Computed values

dissociation of adsorbed CH3CCHCCH3 into adsorbed CH3CCHCCH2 and H on the Al/Ni-terminated NiAl(110) surface / harmonic transition-state theory on optB88-vdW//rev-vdW-DF2 (remark: the same calculation in rev-vdW-DF2 missed its lab check on barriers) / log10 of the forward rate constant in s⁻¹ (200 °C): 7.7 / log10 of the forward rate constant in s⁻¹ (300 °C): 8.5 / log10 of the forward rate constant in s⁻¹ (400 °C): 9.1 / log10 of the backward rate constant in s⁻¹ (300 °C, per site at unit coverages): 7.7
Cl⁻ + RuOCl3⁺ ion-pair channel of gas-phase RuOCl4 under electron impact / B2GP-PLYP-D3(BJ)//ωB97X-D3(BJ) (remark: not checked against measurements) / thermochemical threshold energy at 0 K: 7.93 eV
hexagonal ZnO (P63mc) in which Ga substitutes for 2.08% of the Zn (dopant concentration 8.8×10²⁰ cm⁻³), neutral dopants in a periodic supercell, undoped r2SCAN lattice parameters, without SOC / HSE06 on r²SCAN geometries (remark: not checked against measurements) / Fermi level above the conduction band edge: 1.034 eV
amorphous mixed oxide of indium, gallium and zinc in the atomic proportions 5:1:6, Zn atom (bonded to 4 O; 2.42 Å from the defect) at an O vacancy holding two H (charge 0; as two H on metals; the missing O was bonded to 3 In; nearest metals In at 2.0 Å, In at 2.4 Å, In at 2.5 Å, In at 2.6 Å and In at 3.1 Å) / HSE06 on r²SCAN geometries (remark: such values missed their lab check; a learned potential made the glass; includes a lasting rearrangement of the glass) / quadrupole coupling C_Q of ⁶⁷Zn: 23.8 MHz
amorphous SiO2 with 4.1 OH/nm², band of the antisymmetric C-H stretch of CH3 bonded to N (4 modes per cell) at the reacting site after the step O-H* + O-Hf(NEtMe)3* → (O)2Hf(NEtMe)2* + HNEtMe (earlier: Hf(NEtMe)4 binds at O-H and loses NEtMe as HNEtMe), 1.5 nm² surface cell / r²SCAN+rVV10 (remark: not checked against measurements; one small patch, and a learned potential made the glass; the product may have lower forms) / infrared intensity (per cell, field normal to the surface): 64 km/mol
intermetallic NaAuIn2 (Cmcm), DFT-r2SCAN optimised structure, a0 < c0 < b0 / PBEsol / product ρλ of resistivity and mean free path (constant mean free path, along a): 15.4 ×10⁻¹⁶ Ω m² / product ρλ of resistivity and mean free path (constant mean free path, along b): 24.0 ×10⁻¹⁶ Ω m² / product ρλ of resistivity and mean free path (constant mean free path, along c): 14.3 ×10⁻¹⁶ Ω m² / product ρλ of resistivity and mean free path (constant mean free path, from the conductivity's mean over directions): 17.0 ×10⁻¹⁶ Ω m²
InGaZnO4 (amorphous, quench rate = 3 K/ps), H atom (neighbours In at 1.81 Å (which has 3 O), In at 1.92 Å (5 O); nearest O at 2.71 and 2.78 Å) at an O vacancy holding two H (charge 0; as two H on metals; the missing O was bonded to 2 In and 1 Zn; nearest metals In at 2.0 Å, In at 2.1 Å, Zn at 2.2 Å, Ga at 2.9 Å and Zn at 3.3 Å) / HSE06 on r²SCAN geometries (remark: such values missed their lab check, which had only other elements; a learned potential made the glass) / quadrupole coupling C_Q of ²H: 0.076 MHz / field-gradient asymmetry η: 0.10
amorphous SiO2 capped with amorphous Hf0.5Zr0.5O2, mean line of the regular Si atoms inside the amorphous SiO2 in a stack / HSE06 ΔSCF (remark: one small model of the interface) / core-level Si 2p binding energy (from the valence band maximum of amorphous Hf0.5Zr0.5O2, calibrated to one measured line): 100.14 eV